We ran DFT (PBEsol) on Zn substituting for Ag in Au4Ag (I4/m) (16.7% Zn) and found that its density of states within about 0.4 eV of the Fermi energy is 0.276 states/eV per atom.
When Ni substituting for Al in Ag7Al (P4/mmm) (1 in 4) is calculated with DFT (PBEsol) (remark: doubtful), the substitution energy is 1.01 eV.
When hexagonal NiSe (P6$_3$/m) is calculated with DFT (PBEsol), the formation energy per atom is -0.25 eV/atom. In the lab, NiSe (phase not stated) shows a formation enthalpy of -0.306 eV/atom (298 K).
We ran r2SCAN meta-GGA on neutral H in an interstitial position ($\mathrm{H_{i}}$) in tetragonal MnAu$_9$Ag$_2$ (P4/mmm) (24-atom cell, μ$_i$ = μ$_i$(pure element)) (remark: not the ground state) and found that its ΔE$_f$ is 0.97 eV.
When orthorhombic LaPd$_2$SbP (Cmme) is calculated with HSE06 hybrid DFT, the density of states within about 0.4 eV of the Fermi energy is 0.278 states/eV per atom.
We ran HSE06+D3(BJ) on a neutral Cl-on-Br antisite defect ($\mathrm{Cl_{Br}}$) (site 1 of 2) in triclinic SbBrCl$_3$ (P1) (30-atom cell, μ$_i$ = μ$_i$(pure element)) (remark: doubtful: it includes the strain energy of another functional's geometry) and found that its ΔE$_f$ is -0.15 eV.
When a neutral Cu-on-Bi antisite defect ($\mathrm{Cu_{Bi}}$) (8-fold site) in tetragonal CuTi$_2$Bi$_3$ (P$\bar{4}$m2) (supercell of 24 atoms) is calculated with BLYP, the density of states within about 0.4 eV of the Fermi energy is 0.850 states/eV per atom.
We ran SevenNet-0 (machine-learned potential) on monoclinic La$_2$Pd$_2$Al$_3$GaGe$_2$ (C2) and found that its formation energy per atom is -0.73 eV/atom.
We ran HSE06 hybrid DFT on neutral N in an interstitial position ($\mathrm{N_{i}}$) in orthorhombic Nb$_7$Mo$_5$ (Cmmm) (supercell of 24 atoms) and found that its density of states within about 0.4 eV of the Fermi energy is 0.545 states/eV per atom.
We ran r2SCAN meta-GGA on the (11-20) surface of InGa4N2As3 (R3m) (7.4 Å film) and found that its surface energy per unit area is -0.03 J/m^2.
We ran TASK on the (110) surface of In2GeS (I-42d) (4.2 Å film) and found that its computed band gap is 2.30 eV.
When the orthorhombic IrIn$_3$ (001) surface (Cmcm) (film 8.7 angstroms in thickness) is calculated with HSE06 hybrid DFT (remark: doubtful: it includes the strain energy of another functional's geometry), the surface energy per unit area is 0.91 J/m^2.
When As on the Se site ($\mathrm{As_{Se}}$) (next to 4 La and 1 Se) in monoclinic LaSe$_2$ (C2/m) (1 in every 16 substituted) is calculated with PBEsol+D3(BJ) (remark: doubtful: the moment doesn't fit the electron count, so bands are partly filled on this k-mesh), the M$_{tot}$ per cell is 0.852 μ_B and the maximum spin magnetic moment on a single atom is 0.353 μ_B.
We ran DFT (PBEsol) on a (010) film of Y$_2$Ni$_2$Sn (thickness ~11 Å, Pd replacing the outermost Ni atoms) and found that its WF is 3.94 eV.
When the (110) surface of LaOH (F-43m) (11.9 Å film) is calculated with r²SCAN+rVV10, the surface energy per unit area is 0.97 J/m^2.
We ran HSE06 hybrid DFT on the (010) surface of Ca2CuGe2 (C2/m) (8.6 Å film) (remark: doubtful: it includes the strain energy of another functional's geometry) and found that its surface energy per unit area is 1.08 J/m^2.